Computed values

r2SCAN+rVV10 gives the reaction O-[C3H9Si]* + Cu(hfac)2 → O-Cu(hfac)* + [C3H9Si]hfac (Cu(hfac)2 = bis(hexafluoroacetylacetonato)copper) at a full inhibitor layer of (dimethylamino)trimethylsilane (bound by SiMe3(NMe2) + H* → SiC3H9* + C2H7N; 0.7 per nm²) on methylated a-SiO$_{2}$ slab modeling SiOCH, bearing 2.8 Si-CH$_{3}$ groups and 1.4 OH groups per nm² (in-plane cell area 1.45 nm²) (remark: an unconfirmed saddle; one patch of a glass that a learned potential made; the slab may have a lower form) a shorter of the two Si-O distances involved in the reaction at the transition state of 1.88 Å, a longer forming-or-breaking Si-O distance at the TS of 2.22 Å, a r$_{TS}$(Cu–O), shortest of 3 reacting contacts of 1.90 Å and a TS Cu–O distance (reacting, longest of 3) of 2.24 Å.

transition-state theory on optB88-vdW//r2SCAN+rVV10 predicts that the reaction C8H17S* → C8H16 + SH* at a full inhibitor layer of 1-octanethiol (bound by OctSH → C8H17S* + ½ H2; 5.9 per nm²) on bare molybdenum(110) (in-plane cell area 1.54 nm²) (remark: r2SCAN+rVV10 missed its lab check on layers' densities and losses; a higher saddle may lie on the way; with estimated vibrations) has an Arrhenius E$_{a}$ of the forward reaction at 250 °C of 1.86 eV, a log10 k$_{fwd}$ (k$_{fwd}$ in s⁻¹) at 250 °C of -4.5 and a base-10 logarithm of the reverse rate coefficient in s⁻¹ at 250 °C of 9.2.

transition-state theory on optB88-vdW//r2SCAN+rVV10 gives HfCl4 adsorbed on a full inhibitor layer of octylphosphonic acid (bound by OctPO3H2 → PC8H18O3* + ½ H2; 5.7 per nm²), less one molecule per cell, on bare ruthenium(0001) (in-plane cell area 1.57 nm²) (remark: not checked against measurements; the adsorbed precursor has a lower state, perhaps behind a barrier; the reference layer relaxed to a lower form; with estimated vibrations) an Arrhenius parameter E$_{a}$ of molecular desorption at 250 °C of 0.74 eV, a log10[k$_{des}$,mol (s⁻¹)] at 150 °C of 7.7, a log10[k$_{des}$,mol (s⁻¹)] at 250 °C of 9.4 and a log10[k$_{des}$,mol (s⁻¹)] at 350 °C of 10.5.

transition-state theory on rev-vdW-DF2//r2SCAN+rVV10 gives the reaction MoCl5 → MoCl4* + Cl* at a full inhibitor layer of phenylphosphonic acid (bound by PhPO3H2 → PC6H6O3* + ½ H2; 2.0 per nm²), less one molecule per cell, on bare tungsten(110) (1.48 nm² slab cell, gas phase at 10 Pa) (remark: not checked against measurements; from a constrained structure, not a true saddle; with estimated vibrations) an activation energy of the reaction from the adsorbed state, from the local Arrhenius slope at 400 °C of 0.12 eV, a base-10 logarithm of the unimolecular rate constant from the adsorbed state in s⁻¹ at 400 °C of 12.3 and a log10 of the forward rate per site in s⁻¹ at 400 °C, ignoring the reverse reaction of 4.1.

r2SCAN+rVV10 gives the reaction [C4H9S]* + TiI4 → I* + [C4H9S]TiI3 at a full inhibitor layer of butanethiol (bound by BuSH → C4H9S* + ½ H2; 6.1 per nm²) on bare copper(111) (in-plane cell area 1.48 nm²) (remark: an inhibitor lifts off the surface, over an unknown barrier; includes a rearrangement of the surface) a d(Ti–S) of the reacting pair at the TS of 2.26 Å, a d(Ti–I) of the reacting pair at the TS of 4.08 Å and a d(I–Cu) of the reacting pair at the TS of 6.95 Å.

transition-state theory on rev-vdW-DF2//r2SCAN+rVV10 gives the reaction CoCp2 → Co(C5H5)* + C5H5* (CoCp2 = bis(cyclopentadienyl)cobalt) at a full inhibitor layer of acetic acid (bound by AcOH → C2H3O2* + ½ H2; 6.8 per nm²), less one molecule per cell, on bare Co(0001) (1.47 nm² cell, gas at 10 Pa) (remark: not checked against measurements; a structure isn't fully relaxed; from a constrained structure, not a true saddle; its electronic state is in doubt; the inhibitors move aside, over an unknown barrier; with estimated vibrations) a base-10 logarithm of the unimolecular rate constant from the adsorbed state in s⁻¹ at 250 °C of -31.3.

RPBE//r2SCAN+rVV10 predicts that the reaction Ru(dmbd)(CO)3 → RuC9H10O3* (in which its C bonds to the surface's N; Ru(dmbd)(CO)3 = tricarbonyl(2,3-dimethylbutadiene)ruthenium) on bare cubic-phase TaN(100) with a distortion (in-plane cell area 1.54 nm²) (remark: not checked against measurements; a structure isn't fully relaxed; its electronic state is in doubt; the ideal slab's distortion is peculiar to this cell) has a reaction energy from the separated reactants to the adsorbed products of -0.40 eV.

optB88-vdW//r2SCAN+rVV10 predicts that the reaction Hf(NEtMe)4 → C12H31HfN4* + H* (by C-H scission; Hf(NEtMe)4 = tetrakis(ethylmethylamido)hafnium) on bare TiC(100) (1.21 nm² cell) (remark: r2SCAN+rVV10 missed its lab check on barriers; crowded by its periodic images) has an activation energy from the adsorbed state of 1.17 eV and a ΔE‡ relative to the separated reactants of -1.22 eV.

transition-state theory on optB88-vdW//r2SCAN+rVV10 gives H2 adsorbed on TiN(111), with a full layer of O in the places of the next N, and H on one O in three, carrying the product of O-H* + Mo(MeCp)(CO)2(NO) → O-Mo(CO)2(NO)* + MeCpH (0.93 nm² slab cell, gas phase at 10 Pa) (remark: not checked against measurements) a base-10 logarithm of the equilibrium fractional coverage of the intact adsorbate at 250 °C, without reactions of -7.3.

rev-vdW-DF2//r2SCAN+rVV10 predicts that the reaction MoCl5 → MoCl4* + Cl* at a full inhibitor layer of ethanol (bound by EtOH + OH* → C2H5O* + H2O; 3.4 per nm²) on OH-terminated a-WO$_{3}$ (4.1 OH/nm²) as a model for tungsten native oxide (in-plane cell area 1.46 nm²) (remark: not checked against measurements; one patch of a glass that a learned potential made) has a ΔE‡ relative to the separated reactants of -0.72 eV, an activation energy from the adsorbed state of 0.14 eV, a ΔE$_{TS}$ = E$_{TS}$(with inhibitor) − E$_{TS}$(without inhibitor), best site on each surface of -0.17 eV and a reaction energy from the separated reactants to the adsorbed products of -0.98 eV.

rev-vdW-DF2//r2SCAN+rVV10 gives the reaction Ru(cymene)(chd·H)* + H2 → RuH(cymene)(chd·H)* + H* (with that H on an atom that held the fragment) on β-Si3N4(0001) with 6.0 OH and 6.0 NH per nm², carrying the product of O-H* + Ru(cymene)(chd) → O-Ru(cymene)(chd·H)* (in-plane cell area 1.50 nm²) (remark: not checked against measurements; a lower path may exist; the slab has a lower form) an activation energy from the adsorbed state of 1.10 eV and a ΔE‡ relative to the separated reactants of 1.00 eV.

transition-state theory on ωB97M-V//r2SCAN+rVV10 gives tetrakis(dimethylamido)hafnium adsorbed on a full inhibitor layer of CF3C2H4SH (bound by CF3C2H4SH + OH* → C3H4SF3* + H2O; 3.3 per nm²) on amorphous HfO$_{2}$ surface bearing 6.7 OH groups per nm² (in-plane cell area 1.19 nm²) (remark: not checked against measurements; one patch of a glass that a learned potential made; with estimated vibrations) an Arrhenius parameter E$_{a}$ of molecular desorption at 250 °C of 0.78 eV, a log10[k$_{des}$,mol (s⁻¹)] at 150 °C of 9.8, a log10[k$_{des}$,mol (s⁻¹)] at 250 °C of 11.6 and a log10[k$_{des}$,mol (s⁻¹)] at 350 °C of 12.8.

r2SCAN+rVV10 predicts that the reaction O-H* + MoO2(acac)2 → O-MoO2(acac)* + Hacac (MoO2(acac)2 = bis(acetylacetonato)dioxomolybdenum) at a full inhibitor layer of acetic acid (bound by AcOH + OH* → C2H3O2* + H2O; 5.4 per nm²) on amorphous Al$_{2}$O$_{3}$ surface bearing 7.2 OH groups per nm² (in-plane cell area 1.11 nm²) (remark: not checked against measurements; one patch of a glass that a learned potential made; the inhibitors move aside, over an unknown barrier; the reference layer relaxed to a lower form; the slab has a lower form) has a ΔE‡ relative to the separated reactants of 1.73 eV, a reaction energy from the separated reactants to the adsorbed products of 0.92 eV and a reaction energy from the separated reactants to the separated products of 0.47 eV.

transition-state theory on rev-vdW-DF2//r2SCAN+rVV10 predicts that the reaction Mo(CO)2(NO)* + H2 → MoH(CO)2(NO)* + H* (with that H on an atom that held the fragment) on Cu2O(100) with 5.6 bridging OH per nm² (a model of copper's native oxide), carrying the product of O-H* + Mo(MeCp)(CO)2(NO) → O-Mo(CO)2(NO)* + MeCpH (1.43 nm² slab cell, gas phase at 10 Pa) (remark: not checked against measurements) has an activation energy of the reaction from the adsorbed state, from the local Arrhenius slope at 250 °C of 0.98 eV, a base-10 logarithm of the unimolecular rate constant from the adsorbed state in s⁻¹ at 250 °C of 3.3, a base-10 logarithm of the reverse rate coefficient in s⁻¹ at 250 °C of 2.7 and a log10 of the forward rate per site in s⁻¹ at 250 °C, ignoring the reverse reaction of -6.9.

optB88-vdW//r2SCAN+rVV10 gives tricarbonyl(trimethylenemethane)ruthenium adsorbed on hydroxylated rutile SnO2(110), with 4.7 terminal OH and 4.7 bridging OH per nm² (1.29 nm² cell) (remark: not checked against measurements; sensitive to the slab's thickness) an adsorption energy for molecular (undissociated) adsorption, negative if favorable of -0.64 eV.

r2SCAN+rVV10 predicts that the reaction O-[C3H9Si]* + MoCl5 → O-MoCl4* + [C3H9Si]Cl at a full inhibitor layer of (dimethylamino)trimethylsilane (bound by SiMe3(NMe2) + H* → SiC3H9* + C2H7N; 3.3 per nm²), less one molecule per cell, on Si$_{0.5}$Ge$_{0.5}$(100):OH,H with OH on Si and H on Ge in each dimer, alternating sides along the row (in-plane cell area 1.22 nm²) (remark: not checked against measurements; one random arrangement of the alloy) has a reaction energy from the separated reactants to the adsorbed products of 0.25 eV and a reaction energy from the separated reactants to the separated products of -0.43 eV.

rev-vdW-DF2//r2SCAN+rVV10 gives the reaction CoCp2 → C10H9Co* + H* (by C-H scission, and then H2O leaves to the gas, taking the surface's OH with it; CoCp2 = bis(cyclopentadienyl)cobalt) on disordered RuO$_{2}$/Ru(0001) with 3.8 OH nm⁻², a stand-in for ruthenium's native oxide (in-plane cell area 1.57 nm²) (remark: r2SCAN+rVV10 missed its lab check on barriers; crowded by its periodic images; its electronic state is in doubt; one patch of a glass that a learned potential made; the adsorbed molecule is an ion) an activation energy from the adsorbed state of 1.35 eV.

HSE06-D3(BJ)//r2SCAN+rVV10 gives the reaction C4H12NOSi* + H2O → C4H13NOSi + OH* at a full inhibitor layer of bis(dimethylamino)dimethylsilane (bound by SiMe2(NMe2)2 + H* → SiC4H12N* + C2H7N; 2.0 per nm²) on amorphous MoO$_{3}$ with an OH density of 4.1 nm⁻², as a model of native Mo oxide (in-plane cell area 1.46 nm²) (remark: r2SCAN+rVV10 missed its lab check on layers' densities and losses; from a constrained structure, not a true saddle; one patch of a glass that a learned potential made) an activation energy from the adsorbed state of 1.85 eV and a ΔE‡ relative to the separated reactants of 1.03 eV.

transition-state theory on HSE06-D3(BJ)//r2SCAN+rVV10 gives MoO2Cl2 adsorbed on a full inhibitor layer of aniline (bound by aniline + OH* → C6H6N* + H2O; 3.3 per nm²), less one molecule per cell, on La$_{2}$O$_{3}$(0001) (hexagonal, hydroxylated, 10.0 OH/nm²) (1.20 nm² slab cell, gas phase at 10 Pa) (remark: not checked against measurements; the slab has a lower form; the surface has many forms, and lower ones may exist; with estimated vibrations) a base-10 logarithm of the equilibrium fractional coverage of the intact adsorbate at 400 °C, without reactions of -2.3.

r2SCAN+rVV10 predicts that the reaction Si3H8 → SiH2(SiH3)* + SiH3* (opening one of the surface's Si-Si bonds) on H/Si(110) (1 H on each first-layer Si) (in-plane cell area 1.25 nm²) has a Si-Si distance at the transition state (a bond that the reaction forms, shorter of two) of 2.49 Å, a Si-Si distance at the transition state (a bond that the reaction forms, longer of two) of 2.74 Å, a Si-Si distance at the transition state (a bond that the reaction breaks, shorter of two) of 2.41 Å, a Si-Si distance at the transition state (a bond that the reaction breaks, longer of two) of 2.93 Å and a lower bound for the imaginary normal-mode frequency of the first-order saddle point of 350 cm-1.

transition-state theory on HSE06-D3(BJ)//r2SCAN+rVV10 gives the reaction Ru(EtCp)* + H2 → RuH* + EtCpH on amorphous TiO2 with 4.1 OH per nm², carrying the product of O-H* + Ru(EtCp)(NC4H4) → O-Ru(EtCp)* + pyrrole (1.46 nm² cell, gas at 10 Pa) (remark: not checked against measurements; from a constrained structure, not a true saddle; one patch of a glass that a learned potential made; with estimated vibrations) an activation energy of the reaction from the adsorbed state, from the local Arrhenius slope at 250 °C of 1.71 eV, a base-10 logarithm of the unimolecular rate constant from the adsorbed state in s⁻¹ at 250 °C of -2.1 and a log10 of the probability of reaction per gas-surface collision at 250 °C of -19.0.

transition-state theory on optB88-vdW//r2SCAN+rVV10 predicts that the reaction [C4H10O3P]* + Ru(tmm)(CO)3 → [C4H10O3P]Ru(tmm)(CO)2* + CO (Ru(tmm)(CO)3 = tricarbonyl(trimethylenemethane)ruthenium) at a full inhibitor layer of butylphosphonic acid (bound by BuPO3H2 → PC4H10O3* + ½ H2; 4.8 per nm²), less one molecule per cell, on bare platinum(111) (1.67 nm² slab cell, gas phase at 10 Pa) (remark: not checked against measurements; from a constrained structure, not a true saddle; the reference layer relaxed to a lower form; with estimated vibrations) has a log10(net TOF / s⁻¹) at 150 °C, without competing reactions of -13.5, a log10(net TOF / s⁻¹) at 250 °C, without competing reactions of -11.3 and a log10(net TOF / s⁻¹) at 350 °C, without competing reactions of -9.8.

optB88-vdW//r2SCAN+rVV10 predicts that the reaction Ru(dmbd)(CO)3 → Ru(dmbd)(CO)2* + CO (Ru(dmbd)(CO)3 = tricarbonyl(2,3-dimethylbutadiene)ruthenium) on (0001)-oriented wurtzite ZnO with a hydroxyl-terminated surface carrying 5.6 bridged OH groups/nm² (in-plane cell area 1.08 nm²) (remark: not checked against measurements; the polar slab has an unscreened field) has a reaction energy from the separated reactants to the adsorbed products of -0.08 eV, a reaction energy from the separated reactants to the separated products of 0.19 eV and a desorption energy E$_{des}$ of the gas-phase product of 0.27 eV.

transition-state theory on optB88-vdW//r2SCAN+rVV10 predicts that the reaction Mo(NtBu)2(NMe2)* + H2 → MoH(NtBu)2* + HNMe2 on hydroxylated monoclinic ZrO2(-111), with 4.5 bridging OH per nm², carrying the product of O-H* + Mo(NtBu)2(NMe2)2 → O-Mo(NtBu)2(NMe2)* + HNMe2 (1.33 nm² slab cell, gas phase at 10 Pa) (remark: not checked against measurements) has a log10(net TOF / s⁻¹) at 150 °C, without competing reactions of -17.3, a log10(net TOF / s⁻¹) at 250 °C, without competing reactions of -13.5, a log10(net TOF / s⁻¹) at 350 °C, without competing reactions of -10.9 and a log10(net TOF / s⁻¹) at 450 °C, without competing reactions of -9.0.